First-principles data

When the etch step (*Si)SiF3 + HF(g) + H2O(g) → *SiH + H2O(g) + SiF4(g) (HF breaking the last Si-Si back bond, with H2O as the proton's relay; once the site has reacted with 2 HF) on (2×1)-reconstructed Si(100) carrying one H on every dimer atom (1.18 nm² surface cell) is calculated with transition-state theory on r2SCAN+rVV10 (remark: this method missed its lab check on barriers), the base-10 logarithm of the forward rate constant in s⁻¹ at 25 °C, with the adsorbed state as the initial state is -11.4, the base-10 logarithm of the forward rate constant in s⁻¹ at 250 °C, with the adsorbed state as the initial state is -2.2 and the base-10 logarithm of the forward rate constant in s⁻¹ at 600 °C, with the adsorbed state as the initial state is 2.7.
When the reaction Y-O-H* + Hf(NMe2)4 → Y-O-Hf(NMe2)3* + HNMe2 (next cycle's ligand exchange; following O-H* + YCp3 → O-Y(C5H5)2* + CpH and then O-Y(C5H5)2* + H2O → O-Y(C5H5)(OH)* + CpH and then O-Y(C5H5)(OH)* + H2O → O-Y(OH)2* + CpH; the grafted Y is bonded to three O and one OH of the surface) on α-cristobalite SiO2(101) with single silanols (one OH per surface Si) at 4.9 per nm² (1.63 nm² surface cell) is calculated with transition-state theory on rev-vdW-DF2//r2SCAN+rVV10 (remark: r2SCAN+rVV10 missed its lab check on barriers; a barrierless path may exist; a lower path may exist; a surface group had already gained or lost an atom, unlike in the equation; the reference surface relaxed to a lower form; the starting fragment isn't quite the equation's), the base-10 logarithm of the rate constant (s⁻¹) at 100 °C, with the adsorbed state as the initial state is 11.0, the base-10 logarithm of the rate constant (s⁻¹) at 200 °C, with the adsorbed state as the initial state is 11.4, the base-10 logarithm of the rate constant (s⁻¹) at 300 °C, with the adsorbed state as the initial state is 11.6 and the base-10 logarithm of the rate constant (s⁻¹) at 400 °C, with the adsorbed state as the initial state is 11.7.
We ran transition-state theory on ωB97M-V//r2SCAN+rVV10 with a CCSD(T) cluster correction on the reaction CH3* → CH2* + H* (decomposition of an adsorbed fragment; the group's H moves to a surface Si atom that is two bonds from its site) at two neighbouring atoms of a step's edge (Si-CH3 and bare Si) on H-precovered 4H-SiC(000-1) surface with bilayer steps, bare only where the reaction needs open sites (2.62 nm² surface cell) (remark: r2SCAN+rVV10 missed its lab check on barriers) and found that its log10[k(1100 °C)/s⁻¹] is 7.8, its log10[k(1350 °C)/s⁻¹] is 8.6 and its log10[k(1600 °C)/s⁻¹] is 9.2.
We ran transition-state theory on HSE06-D3(BJ)//r2SCAN+rVV10 on the reaction CH3* + H* → CH4(g) (recombinative desorption) at two neighbouring top atoms (Ga-CH3 and Ga-H) on (0001)-oriented GaN with +1.5% in-plane lattice strain and an otherwise H-covered surface (H coverage of 3/4 monolayer, surface supercell of 1.08 nm²) (remark: r2SCAN+rVV10 missed its lab check on barriers) and found that its log10[k(700 °C)/s⁻¹] is -0.5, its log10[k(900 °C)/s⁻¹] is 1.8 and its log10[k(1100 °C)/s⁻¹] is 3.5.
When the reaction Ge2H6(g) → Ge2H5* + H* (dissociative adsorption; Ge2H5 goes to the Ge atom and H to the Si atom) at neighbouring atoms of two dimers in one row (bare Si and bare Ge) on clean Si(001)-2×1 (2.36 nm² cell) is calculated with transition-state theory on r2SCAN+rVV10 (remark: this method missed its lab check on barriers), the base-10 logarithm of the rate constant (s⁻¹) at 800 °C, with the adsorbed state as the initial state is 10.6 and the base-10 logarithm of the rate constant (s⁻¹) at 1000 °C, with the adsorbed state as the initial state is 10.8.
We ran transition-state theory on rev-vdW-DF2//r2SCAN+rVV10 on the reaction NH3(g) + CH3* → NH2* + CH4(g) (exchange with a surface group; the molecule's H atom bonds to the surface group's C atom, and the rest of the molecule stays on the surface) at a surface Sc atom next to Ga on GaN(0001) surface with spectator H adatoms away from the reaction site (0.75 ML H coverage, H on an adjacent Ga, 1.05 nm² surface cell) (remark: not checked against measurements) and found that its base-10 logarithm of the rate constant (s⁻¹) at 700 °C, with the adsorbed state as the initial state is 11.1, its base-10 logarithm of the rate constant (s⁻¹) at 900 °C, with the adsorbed state as the initial state is 11.3 and its base-10 logarithm of the rate constant (s⁻¹) at 1100 °C, with the adsorbed state as the initial state is 11.5.
When the reaction Ga (adatom) + In (top layer) → Ga (top layer) + In (adatom) (an adatom's exchange into the top layer) on clean InAs (110) (1.57 nm² surface cell) is calculated with transition-state theory on HSE06-D3(BJ)//r2SCAN+rVV10 (remark: not checked against measurements), the log10[k(400 °C)/s⁻¹] is 5.1, the log10[k(550 °C)/s⁻¹] is 6.4 and the log10[k(700 °C)/s⁻¹] is 7.3.
When the reaction Ga(C2H5)3(g) + H* → Ga(C2H5)2* + C2H6(g) (exchange with a surface group; the molecule's C atom bonds to the surface group's H atom, and the rest of the molecule stays on the surface) at a surface N atom on H-terminated AlN(000-1) (H coverage of 3/4 monolayer, surface supercell of 1.00 nm²) is calculated with transition-state theory on HSE06-D3(BJ)//r2SCAN+rVV10 (remark: not checked against measurements), the base-10 logarithm of the rate constant (s⁻¹) at 1100 °C, with the adsorbed state as the initial state is 8.8, the base-10 logarithm of the rate constant (s⁻¹) at 1350 °C, with the adsorbed state as the initial state is 9.5 and the base-10 logarithm of the rate constant (s⁻¹) at 1600 °C, with the adsorbed state as the initial state is 10.0.
When the reaction O-H* + AlMe3 → O-AlMe2* + CH4 (first ligand exchange) on hydroxylated alpha-Al2O3 (0001) surface with 15.3 bridging OH groups per square nanometre (1.37 nm² surface cell) is calculated with transition-state theory on r2SCAN+rVV10 (remark: this method missed its lab check on barriers), the base-10 logarithm of the rate constant (s⁻¹) at 100 °C, with the adsorbed state as the initial state is 2.9, the base-10 logarithm of the rate constant (s⁻¹) at 200 °C, with the adsorbed state as the initial state is 4.9, the base-10 logarithm of the rate constant (s⁻¹) at 300 °C, with the adsorbed state as the initial state is 6.3 and the base-10 logarithm of the rate constant (s⁻¹) at 400 °C, with the adsorbed state as the initial state is 7.2.
When the etch step (*N)3SiF + HF(g) + NH3(g) → (*N)2SiF2 + *NH + NH3(g) (HF breaking the Si-N back bond, with NH3 as the proton's relay) on amorphous Si3N4 with NH2 and NH surface densities of 4.3 and 4.3 nm⁻² (cleavage of the 1.73 Å bond of the Si initially coordinated by F at 1.60 Å and N at 1.73, 1.76 and 1.78 Å, cell area 1.16 nm²) is calculated with transition-state theory on r2SCAN+rVV10 (remark: this method missed its lab check on barriers; a higher saddle may lie on the way; its edge-sharing tetrahedra may be unusually reactive; one patch of a glass that a learned potential made; one site of one small amorphous model; other bonds change too; the surface is metastable, as it has a lower form), the log10 of the forward rate constant (s⁻¹) at 25 °C, starting from the adsorbed reactant is -9.9, the log10 of the forward rate constant (s⁻¹) at 250 °C, starting from the adsorbed reactant is -0.4 and the log10 of the forward rate constant (s⁻¹) at 600 °C, starting from the adsorbed reactant is 4.6.
When the etch step *NH + HCl(g) → Cl (on 1 Zr) + *NH-H (HCl splitting its H-Cl bond; once the site has reacted with 1 HCl) on (100)-oriented ZrN with a clean surface (1.36 nm² surface cell) is calculated with transition-state theory on r2SCAN+rVV10 (remark: not checked against measurements; a barrierless path may exist), the base-10 logarithm of the forward rate constant in s⁻¹ at 25 °C, with the adsorbed state as the initial state is 6.5, the base-10 logarithm of the forward rate constant in s⁻¹ at 250 °C, with the adsorbed state as the initial state is 9.3 and the base-10 logarithm of the forward rate constant in s⁻¹ at 600 °C, with the adsorbed state as the initial state is 10.9.
When the etch step (*Ge)GeCl3 + *Ge-Cl → *Ge-*Ge + GeCl4(g), where the two that stay were already bonded before the step (GeCl4 leaving, with a neighbour's Cl; once the site has reacted with 2 HCl) on (2×1)-reconstructed Ge(100) carrying one Cl on every dimer atom (1.28 nm² surface cell) is calculated with transition-state theory on HSE06-D3(BJ)//r2SCAN+rVV10 (remark: r2SCAN+rVV10 missed its lab check on barriers; includes the strain of a crowded layer), the lg(k/s⁻¹) for passage over the barrier at 25 °C is -10.7, the lg(k/s⁻¹) for passage over the barrier at 250 °C is -0.3 and the lg(k/s⁻¹) for passage over the barrier at 600 °C is 5.3.